Relaxed structures from a DFT study of In at the Σ11 (332)[1-10] symmetric tilt grain boundary in fcc Cu

They can include metastable forms and reference structures, such as a clean host or a free molecule. Learned potentials proposed many of the starting structures, and made any amorphous part.

A periodic cell (Cu247In), relaxed in r2SCAN with the first 40 atoms held:
248
Lattice="10.1135 0 0 5.0567 11.8591 0 0 0 24.1077" pbc="T T T"
Cu 1.264 0.145 0.593
Cu 3.793 0.145 0.593
Cu 6.321 0.145 0.593
Cu 8.849 0.145 0.593
Cu 2.528 2.314 0.646
Cu 5.057 2.314 0.646
Cu 7.585 2.314 0.646
Cu 10.113 2.314 0.646
Cu 3.793 4.415 1.07
Cu 6.321 4.415 1.07
Cu 8.849 4.415 1.07
Cu 11.377 4.415 1.07
Cu 5.057 6.715 1.414
Cu 7.585 6.715 1.414
Cu 10.113 6.715 1.414
Cu 12.641 6.715 1.414
Cu 6.321 8.959 1.498
Cu 8.849 8.959 1.498
Cu 11.377 8.959 1.498
Cu 13.906 8.959 1.498
Cu 3.793 3.03 22.609
Cu 6.321 3.03 22.609
Cu 8.849 3.03 22.609
Cu 11.377 3.03 22.609
Cu 2.528 0.786 22.694
Cu 5.057 0.786 22.694
Cu 7.585 0.786 22.694
Cu 10.113 0.786 22.694
Cu 6.321 10.344 23.037
Cu 8.849 10.344 23.037
Cu 11.377 10.344 23.037
Cu 13.906 10.344 23.037
Cu 3.793 6.074 23.515
Cu 6.321 6.074 23.515
Cu 8.849 6.074 23.515
Cu 11.377 6.074 23.515
Cu 5.057 8.244 23.462
Cu 7.585 8.244 23.462
Cu 10.113 8.244 23.462
Cu 12.641 8.244 23.462
Cu 5.057 10.944 2.358
Cu 7.585 10.944 2.357
Cu 10.113 10.945 2.358
Cu 12.642 10.945 2.358
Cu 1.264 1.302 2.692
Cu 3.793 1.303 2.693
Cu 6.321 1.305 2.694
Cu 8.848 1.304 2.693
Cu 2.528 3.442 2.976
Cu 5.057 3.447 2.983
Cu 7.584 3.447 2.983
Cu 10.112 3.442 2.976
Cu 3.793 5.645 3.292
Cu 6.321 5.646 3.296
Cu 8.848 5.645 3.292
Cu 11.377 5.643 3.288
Cu 5.058 7.877 3.576
Cu 7.584 7.877 3.576
Cu 10.113 7.877 3.574
Cu 12.643 7.877 3.574
Cu 6.32 9.931 4.176
Cu 8.848 9.929 4.175
Cu 11.376 9.929 4.173
Cu 13.904 9.929 4.175
Cu 2.526 0.221 4.604
Cu 5.055 0.223 4.605
Cu 7.583 0.222 4.605
Cu 10.112 0.221 4.604
Cu 1.262 2.397 4.908
Cu 3.792 2.4 4.912
Cu 6.319 2.403 4.917
Cu 8.846 2.4 4.913
Cu 2.528 4.575 5.193
Cu 5.056 4.584 5.208
Cu 7.585 4.584 5.208
Cu 10.113 4.575 5.193
Cu 3.794 6.776 5.51
Cu 6.321 6.777 5.519
Cu 8.848 6.776 5.511
Cu 11.378 6.773 5.501
Cu 5.057 8.892 6.016
Cu 7.583 8.892 6.015
Cu 10.112 8.89 6.013
Cu 12.641 8.89 6.014
Cu 6.319 10.999 6.527
Cu 8.843 11.002 6.517
Cu 11.377 11.001 6.516
Cu 13.91 11.002 6.518
Cu 2.527 1.329 6.831
Cu 5.057 1.328 6.836
Cu 7.584 1.329 6.836
Cu 10.113 1.329 6.831
Cu 3.797 3.505 7.127
Cu 6.322 3.511 7.133
Cu 8.847 3.505 7.127
Cu 11.379 3.501 7.121
Cu 2.531 5.67 7.403
Cu 5.058 5.69 7.436
Cu 7.586 5.69 7.436
Cu 10.112 5.67 7.403
Cu 3.799 7.85 7.849
Cu 11.378 7.829 7.834
Cu 8.843 7.851 7.849
Cu 6.322 7.853 7.855
Cu 10.097 9.925 8.438
Cu 12.656 9.923 8.439
Cu 5.06 9.906 8.474
Cu 7.578 9.908 8.472
Cu 3.783 0.277 8.747
Cu 8.858 0.277 8.747
Cu 1.263 0.277 8.751
Cu 6.32 0.27 8.752
Cu 2.53 2.465 9.059
Cu 5.061 2.46 9.066
Cu 7.583 2.46 9.065
Cu 10.113 2.465 9.059
Cu 11.378 4.588 9.349
Cu 3.807 4.587 9.356
Cu 6.321 4.604 9.359
Cu 8.835 4.587 9.356
Cu 10.07 6.736 9.614
Cu 12.683 6.736 9.614
Cu 5.069 6.823 9.671
Cu 7.571 6.823 9.672
Cu 3.869 8.821 10.562
Cu 6.319 8.821 10.565
Cu 8.769 8.827 10.552
Cu 5.066 11.084 10.647
Cu 7.575 11.086 10.645
Cu 10.084 11.121 10.644
Cu 12.671 11.12 10.644
In 11.375 8.723 10.664
Cu 1.267 1.528 10.983
Cu 3.79 1.53 10.988
Cu 6.324 1.52 10.992
Cu 8.858 1.529 10.987
Cu 2.528 3.631 11.406
Cu 5.06 3.618 11.414
Cu 7.583 3.617 11.414
Cu 10.115 3.63 11.406
Cu 3.802 5.791 11.46
Cu 6.32 5.789 11.463
Cu 8.838 5.79 11.461
Cu 11.377 5.81 11.455
Cu 5.067 9.565 12.719
Cu 7.574 9.564 12.716
Cu 6.32 11.741 12.657
Cu 8.834 11.741 12.66
Cu 11.377 11.723 12.658
Cu 13.92 11.741 12.661
Cu 10.074 9.585 12.812
Cu 12.679 9.585 12.812
Cu 3.795 7.449 13.137
Cu 8.843 7.448 13.137
Cu 6.319 7.454 13.123
Cu 11.376 7.433 13.201
Cu 1.265 2.912 13.545
Cu 3.793 2.909 13.549
Cu 8.85 2.909 13.549
Cu 2.526 5.154 13.467
Cu 5.055 5.153 13.47
Cu 7.583 5.153 13.471
Cu 10.113 5.154 13.468
Cu 6.322 2.909 13.557
Cu 2.524 0.937 14.434
Cu 5.055 0.926 14.427
Cu 7.586 0.926 14.427
Cu 10.117 0.937 14.434
Cu 6.32 10.576 14.764
Cu 8.836 10.583 14.782
Cu 11.376 10.579 14.791
Cu 13.917 10.583 14.783
Cu 5.057 8.425 15.045
Cu 7.582 8.425 15.044
Cu 10.105 8.423 15.079
Cu 12.647 8.423 15.079
Cu 3.789 6.217 15.356
Cu 6.319 6.221 15.352
Cu 8.849 6.217 15.357
Cu 11.376 6.205 15.376
Cu 2.53 3.981 15.632
Cu 5.057 3.987 15.634
Cu 7.586 3.987 15.634
Cu 10.113 3.981 15.632
Cu 6.321 1.935 16.246
Cu 1.264 1.938 16.257
Cu 3.795 1.935 16.251
Cu 8.848 1.935 16.251
Cu 5.06 11.649 16.688
Cu 7.582 11.649 16.687
Cu 10.112 11.647 16.69
Cu 12.643 11.647 16.69
Cu 6.322 9.463 16.979
Cu 8.846 9.463 16.991
Cu 11.379 9.462 16.999
Cu 13.91 9.463 16.991
Cu 5.055 7.277 17.267
Cu 7.585 7.277 17.267
Cu 10.112 7.273 17.281
Cu 12.641 7.272 17.282
Cu 3.793 5.081 17.576
Cu 6.321 5.084 17.574
Cu 8.851 5.081 17.576
Cu 11.379 5.075 17.584
Cu 2.53 2.972 18.09
Cu 5.058 2.974 18.086
Cu 7.584 2.973 18.086
Cu 10.111 2.972 18.09
Cu 1.263 0.865 18.604
Cu 3.791 0.864 18.602
Cu 6.32 0.865 18.601
Cu 8.848 0.864 18.602
Cu 5.058 10.527 18.906
Cu 7.583 10.527 18.906
Cu 10.112 10.527 18.91
Cu 12.643 10.527 18.91
Cu 3.791 8.341 19.196
Cu 6.319 8.342 19.191
Cu 8.847 8.341 19.195
Cu 11.375 8.34 19.2
Cu 5.055 6.161 19.495
Cu 7.584 6.161 19.494
Cu 10.112 6.158 19.501
Cu 12.641 6.158 19.502
Cu 3.793 4.01 19.927
Cu 6.32 4.011 19.925
Cu 8.848 4.01 19.926
Cu 11.377 4.007 19.929
Cu 2.529 1.958 20.538
Cu 5.057 1.959 20.537
Cu 7.584 1.959 20.537
Cu 10.112 1.958 20.538
Cu 6.322 11.582 20.817
Cu 8.849 11.583 20.817
Cu 11.378 11.583 20.817
Cu 13.907 11.583 20.817
Cu 5.057 9.38 21.125
Cu 7.584 9.38 21.125
Cu 10.113 9.38 21.127
Cu 12.642 9.38 21.127
Cu 3.793 7.236 21.413
Cu 6.321 7.237 21.412
Cu 8.849 7.236 21.413
Cu 11.378 7.236 21.416
Cu 2.529 5.016 21.749
Cu 5.057 5.017 21.747
Cu 7.585 5.017 21.747
Cu 10.113 5.016 21.749

A periodic cell (Cu247In), relaxed in r2SCAN with the first 40 atoms held:
248
Lattice="10.1135 0 0 5.0567 11.8591 0 0 0 24.1077" pbc="T T T"
Cu 1.264 0.145 0.593
Cu 3.793 0.145 0.593
Cu 6.321 0.145 0.593
Cu 8.849 0.145 0.593
Cu 2.528 2.314 0.646
Cu 5.057 2.314 0.646
Cu 7.585 2.314 0.646
Cu 10.113 2.314 0.646
Cu 3.793 4.415 1.07
Cu 6.321 4.415 1.07
Cu 8.849 4.415 1.07
Cu 11.377 4.415 1.07
Cu 5.057 6.715 1.414
Cu 7.585 6.715 1.414
Cu 10.113 6.715 1.414
Cu 12.641 6.715 1.414
Cu 6.321 8.959 1.498
Cu 8.849 8.959 1.498
Cu 11.377 8.959 1.498
Cu 13.906 8.959 1.498
Cu 3.793 3.03 22.609
Cu 6.321 3.03 22.609
Cu 8.849 3.03 22.609
Cu 11.377 3.03 22.609
Cu 2.528 0.786 22.694
Cu 5.057 0.786 22.694
Cu 7.585 0.786 22.694
Cu 10.113 0.786 22.694
Cu 6.321 10.344 23.037
Cu 8.849 10.344 23.037
Cu 11.377 10.344 23.037
Cu 13.906 10.344 23.037
Cu 3.793 6.074 23.515
Cu 6.321 6.074 23.515
Cu 8.849 6.074 23.515
Cu 11.377 6.074 23.515
Cu 5.057 8.244 23.462
Cu 7.585 8.244 23.462
Cu 10.113 8.244 23.462
Cu 12.641 8.244 23.462
Cu 5.057 10.948 2.36
Cu 7.585 10.948 2.36
Cu 10.114 10.947 2.36
Cu 12.642 10.947 2.36
Cu 1.265 1.303 2.698
Cu 3.793 1.302 2.699
Cu 6.322 1.301 2.699
Cu 8.85 1.302 2.698
Cu 2.528 3.445 2.982
Cu 5.057 3.443 2.981
Cu 7.585 3.443 2.981
Cu 10.114 3.445 2.982
Cu 3.792 5.646 3.289
Cu 6.321 5.645 3.288
Cu 8.85 5.646 3.289
Cu 11.378 5.648 3.292
Cu 5.057 7.883 3.57
Cu 7.587 7.883 3.57
Cu 10.115 7.884 3.572
Cu 12.642 7.884 3.572
Cu 6.321 9.935 4.173
Cu 8.849 9.937 4.176
Cu 11.378 9.938 4.178
Cu 13.906 9.937 4.176
Cu 2.528 0.225 4.617
Cu 5.056 0.224 4.619
Cu 7.585 0.224 4.619
Cu 10.113 0.225 4.617
Cu 1.264 2.403 4.921
Cu 3.792 2.403 4.919
Cu 6.321 2.402 4.919
Cu 8.85 2.403 4.919
Cu 2.528 4.585 5.203
Cu 5.056 4.585 5.198
Cu 7.587 4.585 5.197
Cu 10.116 4.585 5.203
Cu 3.792 6.781 5.502
Cu 6.323 6.78 5.497
Cu 8.853 6.782 5.502
Cu 11.379 6.783 5.507
Cu 5.056 8.895 6.006
Cu 7.588 8.896 6.006
Cu 10.115 8.901 6.011
Cu 12.642 8.9 6.011
Cu 6.321 10.996 6.527
Cu 8.849 11.002 6.539
Cu 11.378 11.004 6.542
Cu 13.908 11.002 6.539
Cu 2.53 1.335 6.849
Cu 5.057 1.336 6.848
Cu 7.587 1.336 6.848
Cu 10.115 1.335 6.848
Cu 3.796 3.523 7.127
Cu 6.324 3.525 7.122
Cu 8.851 3.523 7.127
Cu 11.381 3.518 7.137
Cu 2.53 5.696 7.422
Cu 5.058 5.7 7.414
Cu 7.589 5.7 7.414
Cu 10.117 5.696 7.421
Cu 6.323 7.849 7.823
Cu 3.79 7.852 7.834
Cu 8.856 7.851 7.833
Cu 11.38 7.854 7.839
Cu 5.058 9.884 8.47
Cu 7.585 9.883 8.47
Cu 10.114 9.896 8.48
Cu 12.642 9.897 8.48
Cu 1.266 0.252 8.746
Cu 3.795 0.274 8.77
Cu 6.322 0.282 8.765
Cu 8.85 0.274 8.769
Cu 2.552 2.493 9.063
Cu 5.07 2.499 9.057
Cu 7.579 2.499 9.056
Cu 10.097 2.492 9.063
Cu 6.322 4.646 9.343
Cu 8.844 4.645 9.35
Cu 3.802 4.646 9.35
Cu 11.379 4.639 9.358
Cu 5.062 6.856 9.642
Cu 7.583 6.855 9.642
Cu 10.117 6.844 9.651
Cu 12.643 6.845 9.651
Cu 3.782 8.79 10.576
Cu 6.321 8.785 10.594
Cu 8.861 8.789 10.575
Cu 11.378 8.804 10.572
Cu 5.043 10.995 10.639
Cu 7.604 10.993 10.639
Cu 10.123 11.053 10.638
Cu 12.637 11.054 10.639
Cu 3.894 1.539 10.996
Cu 6.327 1.538 10.989
Cu 8.76 1.54 10.996
In 1.27 1.532 11.228
Cu 2.587 3.738 11.424
Cu 5.078 3.668 11.403
Cu 7.572 3.668 11.402
Cu 10.063 3.737 11.424
Cu 6.324 5.845 11.443
Cu 3.815 5.87 11.449
Cu 8.834 5.87 11.448
Cu 11.381 5.865 11.458
Cu 8.843 11.683 12.632
Cu 11.38 11.717 12.634
Cu 13.917 11.684 12.632
Cu 7.617 9.45 12.726
Cu 5.027 9.451 12.726
Cu 10.121 9.539 12.709
Cu 12.637 9.539 12.709
Cu 6.324 11.459 12.725
Cu 3.77 7.426 13.186
Cu 6.32 7.408 13.183
Cu 8.871 7.425 13.186
Cu 11.377 7.462 13.167
Cu 6.325 2.904 13.545
Cu 2.533 5.188 13.476
Cu 5.058 5.153 13.465
Cu 7.588 5.152 13.464
Cu 10.113 5.188 13.475
Cu 3.797 2.924 13.568
Cu 8.852 2.923 13.567
Cu 11.381 2.992 13.655
Cu 2.515 0.904 14.39
Cu 5.05 0.913 14.398
Cu 7.595 0.912 14.397
Cu 10.13 0.904 14.389
Cu 11.377 10.562 14.75
Cu 6.32 10.509 14.84
Cu 8.839 10.553 14.754
Cu 13.915 10.554 14.754
Cu 5.054 8.393 15.082
Cu 7.588 8.393 15.082
Cu 10.113 8.424 15.071
Cu 12.642 8.424 15.071
Cu 3.797 6.205 15.382
Cu 6.321 6.193 15.379
Cu 8.845 6.205 15.382
Cu 11.378 6.221 15.375
Cu 5.061 3.978 15.637
Cu 7.584 3.978 15.636
Cu 2.537 4 15.654
Cu 10.109 4 15.653
Cu 1.266 1.934 16.222
Cu 3.787 1.926 16.22
Cu 6.322 1.919 16.223
Cu 8.857 1.926 16.219
Cu 5.057 11.643 16.677
Cu 7.587 11.643 16.678
Cu 10.112 11.638 16.663
Cu 12.645 11.638 16.663
Cu 6.323 9.443 17.021
Cu 8.847 9.461 16.989
Cu 11.379 9.464 16.986
Cu 13.911 9.462 16.988
Cu 5.059 7.265 17.294
Cu 7.584 7.265 17.294
Cu 10.113 7.275 17.285
Cu 12.644 7.275 17.284
Cu 3.797 5.075 17.593
Cu 6.323 5.07 17.592
Cu 8.849 5.075 17.593
Cu 11.38 5.081 17.592
Cu 2.529 2.962 18.078
Cu 5.057 2.958 18.073
Cu 7.587 2.958 18.072
Cu 10.115 2.962 18.078
Cu 1.264 0.86 18.589
Cu 3.793 0.857 18.587
Cu 6.321 0.855 18.583
Cu 8.848 0.857 18.586
Cu 5.057 10.527 18.909
Cu 7.587 10.527 18.909
Cu 10.114 10.527 18.9
Cu 12.643 10.527 18.9
Cu 3.793 8.342 19.2
Cu 6.32 8.337 19.214
Cu 8.848 8.343 19.2
Cu 11.377 8.343 19.197
Cu 5.057 6.156 19.51
Cu 7.585 6.156 19.51
Cu 10.113 6.159 19.506
Cu 12.642 6.159 19.506
Cu 3.793 4 19.924
Cu 6.322 3.998 19.922
Cu 8.849 4 19.924
Cu 11.378 4.002 19.925
Cu 2.529 1.952 20.531
Cu 5.057 1.95 20.529
Cu 7.585 1.95 20.529
Cu 10.113 1.952 20.531
Cu 6.322 11.583 20.814
Cu 8.851 11.583 20.813
Cu 11.379 11.582 20.811
Cu 13.906 11.583 20.813
Cu 5.056 9.382 21.13
Cu 7.586 9.382 21.13
Cu 10.114 9.383 21.125
Cu 12.642 9.383 21.125
Cu 3.793 7.238 21.417
Cu 6.322 7.236 21.421
Cu 8.851 7.238 21.417
Cu 11.379 7.239 21.416
Cu 2.529 5.015 21.747
Cu 5.058 5.013 21.747
Cu 7.585 5.013 21.747
Cu 10.114 5.015 21.747

A periodic cell (Cu247In), relaxed in r2SCAN with the first 40 atoms held:
248
Lattice="10.1135 0 0 5.0567 11.8591 0 0 0 24.1077" pbc="T T T"
Cu 1.264 0.145 0.593
Cu 3.793 0.145 0.593
Cu 6.321 0.145 0.593
Cu 8.849 0.145 0.593
Cu 2.528 2.314 0.646
Cu 5.057 2.314 0.646
Cu 7.585 2.314 0.646
Cu 10.113 2.314 0.646
Cu 3.793 4.415 1.07
Cu 6.321 4.415 1.07
Cu 8.849 4.415 1.07
Cu 11.377 4.415 1.07
Cu 5.057 6.715 1.414
Cu 7.585 6.715 1.414
Cu 10.113 6.715 1.414
Cu 12.641 6.715 1.414
Cu 6.321 8.959 1.498
Cu 8.849 8.959 1.498
Cu 11.377 8.959 1.498
Cu 13.906 8.959 1.498
Cu 3.793 3.03 22.609
Cu 6.321 3.03 22.609
Cu 8.849 3.03 22.609
Cu 11.377 3.03 22.609
Cu 2.528 0.786 22.694
Cu 5.057 0.786 22.694
Cu 7.585 0.786 22.694
Cu 10.113 0.786 22.694
Cu 6.321 10.344 23.037
Cu 8.849 10.344 23.037
Cu 11.377 10.344 23.037
Cu 13.906 10.344 23.037
Cu 3.793 6.074 23.515
Cu 6.321 6.074 23.515
Cu 8.849 6.074 23.515
Cu 11.377 6.074 23.515
Cu 5.057 8.244 23.462
Cu 7.585 8.244 23.462
Cu 10.113 8.244 23.462
Cu 12.641 8.244 23.462
Cu 5.056 10.946 2.355
Cu 7.584 10.945 2.353
Cu 10.113 10.945 2.353
Cu 12.642 10.944 2.354
Cu 1.264 1.294 2.699
Cu 3.793 1.294 2.7
Cu 6.32 1.294 2.7
Cu 8.849 1.293 2.699
Cu 2.529 3.432 2.978
Cu 5.056 3.436 2.984
Cu 7.583 3.432 2.979
Cu 10.113 3.429 2.975
Cu 3.793 5.637 3.289
Cu 6.321 5.636 3.289
Cu 8.848 5.628 3.277
Cu 11.379 5.628 3.277
Cu 5.058 7.875 3.573
Cu 7.584 7.875 3.567
Cu 10.114 7.872 3.561
Cu 12.645 7.875 3.567
Cu 6.318 9.934 4.167
Cu 8.846 9.93 4.161
Cu 11.378 9.93 4.162
Cu 13.907 9.933 4.168
Cu 2.522 0.214 4.616
Cu 5.055 0.21 4.619
Cu 7.589 0.213 4.616
Cu 10.112 0.213 4.622
Cu 1.263 2.385 4.919
Cu 3.792 2.384 4.923
Cu 6.318 2.384 4.924
Cu 8.847 2.385 4.919
Cu 2.531 4.559 5.196
Cu 5.056 4.565 5.205
Cu 7.581 4.559 5.196
Cu 10.113 4.555 5.188
Cu 8.846 6.743 5.47
Cu 11.383 6.743 5.47
Cu 3.796 6.762 5.499
Cu 6.32 6.762 5.499
Cu 5.057 8.893 5.998
Cu 7.576 8.89 5.988
Cu 10.113 8.865 5.964
Cu 12.652 8.89 5.989
Cu 8.825 11.002 6.523
Cu 11.4 11.001 6.523
Cu 6.311 10.991 6.55
Cu 13.914 10.991 6.551
Cu 2.522 1.322 6.855
Cu 5.057 1.315 6.86
Cu 7.592 1.323 6.855
Cu 10.113 1.323 6.854
Cu 3.798 3.491 7.137
Cu 6.319 3.492 7.137
Cu 8.85 3.498 7.13
Cu 11.38 3.498 7.13
Cu 7.571 5.65 7.414
Cu 2.547 5.651 7.413
Cu 5.059 5.667 7.424
Cu 10.116 5.651 7.401
Cu 8.806 7.747 7.746
Cu 11.424 7.748 7.747
Cu 3.81 7.819 7.806
Cu 6.307 7.819 7.807
Cu 5.055 9.862 8.518
Cu 7.5 9.854 8.505
Cu 12.724 9.854 8.507
In 10.111 9.8 8.625
Cu 1.258 0.27 8.783
Cu 3.764 0.317 8.801
Cu 6.35 0.315 8.8
Cu 8.857 0.27 8.784
Cu 2.524 2.497 9.08
Cu 5.06 2.489 9.089
Cu 7.595 2.496 9.08
Cu 10.116 2.491 9.073
Cu 8.852 4.649 9.35
Cu 3.796 4.636 9.357
Cu 6.321 4.636 9.357
Cu 11.378 4.649 9.35
Cu 7.577 6.87 9.643
Cu 10.114 6.879 9.622
Cu 12.652 6.87 9.642
Cu 5.058 6.867 9.656
Cu 3.796 8.796 10.658
Cu 6.315 8.798 10.656
Cu 7.593 11.05 10.678
Cu 12.638 11.05 10.679
Cu 5.059 11.064 10.669
Cu 8.826 8.697 10.826
Cu 11.399 8.697 10.826
Cu 10.116 11.158 10.771
Cu 1.268 1.545 10.996
Cu 8.858 1.545 10.997
Cu 3.791 1.565 11.025
Cu 6.335 1.564 11.025
Cu 2.523 3.674 11.397
Cu 5.06 3.672 11.404
Cu 7.597 3.674 11.397
Cu 10.117 3.673 11.391
Cu 3.793 5.85 11.446
Cu 6.324 5.85 11.446
Cu 8.854 5.874 11.44
Cu 11.376 5.875 11.44
Cu 6.314 11.764 12.67
Cu 8.825 11.774 12.701
Cu 11.402 11.774 12.702
Cu 13.913 11.764 12.67
Cu 5.056 9.592 12.754
Cu 7.571 9.601 12.787
Cu 10.113 9.615 12.812
Cu 12.654 9.601 12.788
Cu 3.788 7.481 13.137
Cu 6.32 7.481 13.136
Cu 8.849 7.479 13.163
Cu 11.373 7.479 13.164
Cu 10.114 5.175 13.449
Cu 1.265 2.924 13.519
Cu 3.793 2.922 13.523
Cu 6.325 2.922 13.523
Cu 8.853 2.924 13.519
Cu 2.525 5.177 13.451
Cu 5.057 5.178 13.454
Cu 7.588 5.178 13.451
Cu 10.114 0.965 14.443
Cu 2.518 0.966 14.453
Cu 5.057 0.961 14.451
Cu 7.597 0.966 14.453
Cu 6.317 10.601 14.787
Cu 8.845 10.601 14.804
Cu 11.381 10.6 14.805
Cu 13.909 10.601 14.787
Cu 5.056 8.44 15.057
Cu 7.582 8.439 15.071
Cu 10.112 8.44 15.083
Cu 12.643 8.439 15.071
Cu 3.79 6.228 15.348
Cu 6.321 6.228 15.347
Cu 8.849 6.225 15.354
Cu 11.375 6.225 15.354
Cu 2.53 3.99 15.612
Cu 5.058 3.99 15.613
Cu 7.587 3.99 15.612
Cu 10.115 3.99 15.612
Cu 1.262 1.955 16.271
Cu 3.793 1.953 16.268
Cu 6.323 1.953 16.268
Cu 8.853 1.955 16.271
Cu 5.058 11.663 16.695
Cu 7.584 11.663 16.701
Cu 10.114 11.662 16.703
Cu 12.645 11.663 16.701
Cu 6.321 9.474 16.992
Cu 8.849 9.473 17.003
Cu 11.38 9.473 17.003
Cu 13.909 9.474 16.992
Cu 5.056 7.282 17.267
Cu 7.584 7.28 17.273
Cu 10.113 7.278 17.278
Cu 12.641 7.28 17.273
Cu 3.794 5.085 17.564
Cu 6.322 5.085 17.564
Cu 8.851 5.083 17.567
Cu 11.379 5.083 17.567
Cu 2.529 2.985 18.097
Cu 5.057 2.985 18.095
Cu 7.585 2.985 18.097
Cu 10.114 2.986 18.1
Cu 1.263 0.874 18.611
Cu 3.792 0.874 18.612
Cu 6.32 0.874 18.612
Cu 8.849 0.874 18.611
Cu 5.057 10.534 18.911
Cu 7.584 10.533 18.913
Cu 10.114 10.533 18.916
Cu 12.643 10.533 18.913
Cu 3.791 8.345 19.194
Cu 6.319 8.345 19.194
Cu 8.847 8.344 19.198
Cu 11.376 8.344 19.198
Cu 5.056 6.163 19.491
Cu 7.584 6.162 19.493
Cu 10.112 6.161 19.496
Cu 12.641 6.162 19.493
Cu 3.793 4.018 19.929
Cu 6.32 4.018 19.929
Cu 8.848 4.017 19.931
Cu 11.378 4.017 19.931
Cu 2.528 1.966 20.543
Cu 5.057 1.966 20.543
Cu 7.585 1.966 20.543
Cu 10.113 1.966 20.543
Cu 6.321 11.586 20.82
Cu 8.85 11.586 20.821
Cu 11.379 11.586 20.82
Cu 13.907 11.586 20.82
Cu 5.056 9.381 21.126
Cu 7.584 9.381 21.127
Cu 10.113 9.38 21.129
Cu 12.642 9.381 21.127
Cu 3.793 7.237 21.412
Cu 6.321 7.236 21.411
Cu 8.849 7.236 21.413
Cu 11.378 7.236 21.413
Cu 2.529 5.019 21.75
Cu 5.057 5.019 21.749
Cu 7.585 5.019 21.749
Cu 10.114 5.018 21.75
